DFT results

Calculations on Hg4Li (space group Im-3m) with r2SCAN meta-GGA yield a ρ_calc of 10.78 g/cm³, a cohesive energy of 0.80 eV per atom and a D(E_F) of 0.287 per eV per atom.
Calculations on Lu7Y2Pd6Cu (space group P4mm) with r2SCAN meta-GGA yield a wavenumber of the softest optical phonon of 20 cm^-1, a maximum phonon frequency ω_max at the Gamma point (no NAC) of 141 cm^-1 and an Y vibrational wavenumber (in phase with its own images) of 86 cm^-1.
Calculations on GaInS2 (space group I4/mcm) with rev-vdW-DF2 yield an atomic volume of 23.0 Å³ per atom.
With HSE06 hybrid DFT, we obtain for SnInCl3 (space group Pnma) a computed bandgap energy of 3.43 eV.